Computed values

GGA-PBEsol predicts that Si4C3Ge (space group P-4m2) has a density of states N(E) averaged over approximately E_F ± 0.4 eV of 0.172 states/eV per atom. GGA-PBEsol predicts that a neutral vacant Mo site (Va_{Mo}) (site 1 of 2) in hexagonal Cr1 Mo3 N4 (space group P-6m2, No. 187) (supercell of 32 atoms) has a density of states N(E) averaged over approximately E_F ± 0.4 eV of 0.506 states/eV per atom. r²SCAN predicts that Nb-site Sb (Sb_{Nb}) in trigonal C2 Nb1 Ta1 (space group P-3m1, No. 164) (x_Sb = 25%) has a density of states N(E) averaged over approximately E_F ± 0.4 eV of 0.344 states/eV per atom. r²SCAN predicts that Pt-site Ag (Ag_{Pt}) in cubic platinum dibismuthide (x_Ag = 12.5%) has a density of states N(E) averaged over approximately E_F ± 0.4 eV of 0.376 states/eV per atom. GGA-PBEsol gives a neutral Mo vacancy (site 2 of 2) in WMo2CrN4 (space group P3m1) (32-atom cell) (remark: doubtful) a density of states N(E) averaged over approximately E_F ± 0.4 eV of 0.524 states/eV per atom. GGA-PBEsol predicts that rhombohedral Al1 As1 In3 Sb3 (space group R3m, No. 160) has a density of states N(E) averaged over approximately E_F ± 0.4 eV of 0.503 states/eV per atom. MS2 gives a neutral Ta-on-Hf antisite in HfTa2C3 (space group P-3m1) (48-atom cell) a density of states N(E) averaged over approximately E_F ± 0.4 eV of 0.261 states/eV per atom. r²SCAN gives Ga substituting for Al in RuPtAl2 (space group Fm-3m) (6.25% Ga) (remark: doubtful) a density of states N(E) averaged over approximately E_F ± 0.4 eV of 0.299 states/eV per atom. GGA-PBE gives P substituting for Se in Sn2CdSeTe2 (space group P3m1) (1 in 4) (remark: doubtful) a density of states N(E) averaged over approximately E_F ± 0.4 eV of 0.250 states/eV per atom. optB88-vdW gives hexagonal N3 Nb2 Ta1 (space group P-6m2, No. 187) a density of states N(E) averaged over approximately E_F ± 0.4 eV of 0.107 states/eV per atom. GGA-PBE gives hexagonal Ba1 Pt5 (space group P6/mmm, No. 191) (at a (0001) biaxial strain of -1.5%) a density of states N(E) averaged over approximately E_F ± 0.4 eV of 0.724 states/eV per atom. r²SCAN+D3(BJ) gives a neutral vacant S site (Va_{S}) (site 4 of 10) in triclinic Hf2 Nb2 S10 Zr1 (space group P1, No. 1) (supercell of 30 atoms) a density of states N(E) averaged over approximately E_F ± 0.4 eV of 0.227 states/eV per atom.